Simulation summary

Calculations on V3RuIr6 in P21/m with r2SCAN yield a total ms (with SOC) of 1.30 μB per formula unit. With r2SCAN+U, we obtain for Cu2MnO4 in Fdd2 a first-neighbor distance r(Cu–O) of 1.83 Å and a first-neighbor distance r(Mn–O) of 1.89 Å. With r2SCAN, we obtain for GdRhSi in Pnma a V/N of 18 Å^3/atom. With r2SCAN+U+rVV10, we obtain for RbPbCrCl6 in P312 a V/N of 31 Å^3/atom.